DFT results

## amorphous In-Ga oxide (In:Ga = 2:1), In atom (bonded to 5 O and 1 H; to 6 O without the defect; 2.00 Å from the defect) at interstitial H (charge -1; as H on metal; nearest metals In at 2.0 Å, In at 2.0 Å, Ga at 3.0 Å, Ga at 3.2 Å and In at 3.5 Å)
HSE06 on r²SCAN geometries results
remark: such values missed their lab check, which had only other elements; a learned potential made the glass; usually not the lowest form at this charge; includes a lasting rearrangement of the glass
¹¹⁵In quadrupolar coupling constant C_Q: 215 MHz

## amorphous In-Zn-O with In:Zn = 5:1, In atom (neighbours O at 2.04, 2.11, 2.23 and 2.25 Å; H at 1.89 Å; nearest metal In at 3.08 Å; 1.89 Å from the defect) at interstitial H (charge -1; as H on metal; nearest metals In at 1.9 Å, In at 2.0 Å, In at 2.9 Å, Zn at 3.1 Å and Zn at 3.4 Å)
HSE06 on r²SCAN geometries results
remark: such values missed their lab check, which had only other elements; a learned potential made the glass; usually not the lowest form at this charge
¹¹⁵In quadrupolar coupling constant C_Q: 297 MHz
ηQ: 0.53